DFT results

formula & symmetry & system & theory & result \\
\hline
monoclinic PbSn2Ta9 & C2/m, No. 12 & -1.2% biaxial strain in the (100) plane & DFT (PBEsol) & first-shell Pb bond distance (max.) 3.112 Å; strain along the (100) plane normal 1.988 % \\
triclinic Pb2SnO4 & P1, No. 1 & +1.5% biaxial strain in the (001) plane & r2SCAN+rVV10 & first-shell Pb bond distance (max.) 2.263 Å; strain along the (001) plane normal -1.265 % \\
PbSi5 & C2/m & +2.4% biaxial strain in the (001) plane & DFT (r2SCAN) & first-shell Pb bond distance (max.) 2.686 Å; strain along the (001) plane normal -1.044 % \\
orthorhombic PbCdAg2S2Se2 & Fmm2, No. 42 & - & DFT (r2SCAN) & first-shell Pb bond distance (max.) 2.661 Å \\
monoclinic PbCl2 & P21/m, No. 11 & +1% biaxial strain in the (100) plane & hybrid DFT (HSE06) & first-shell Pb bond distance (max.) 3.114 Å; strain along the (100) plane normal -1.001 % \\
monoclinic SnPb5S2Te4 & Pm, No. 6 & -2.4% biaxial strain in the (100) plane & DFT (r2SCAN) & first-shell Pb bond distance (max.) 3.515 Å; strain along the (100) plane normal 3.181 % \\
orthorhombic ordered PbGe0.25Sn0.75 & Amm2, No. 38 & -0.8% biaxial strain in the (010) plane & DFT (r2SCAN) & first-shell Pb bond distance (max.) 2.990 Å; strain along the (010) plane normal 0.594 % \\
Pb3CdSSe3 & Imm2 & -0.5% biaxial strain in the (001) plane & r2SCAN+rVV10 & first-shell Pb bond distance (max.) 3.026 Å; strain along the (001) plane normal 0.274 % \\
triclinic Sn2PbZnP3Sb & P1, No. 1 & -0.5% biaxial strain in the (100) plane & DFT (r2SCAN) & first-shell Pb bond distance (max.) 2.970 Å; strain along the (100) plane normal 0.676 % \\
triclinic PbZrCaO5 & P-1, No. 2 & +1.2% uniaxial strain along [100] & DFT (r2SCAN) & first-shell Pb bond distance (max.) 2.423 Å; average strain perpendicular to the loading direction -0.394 % \\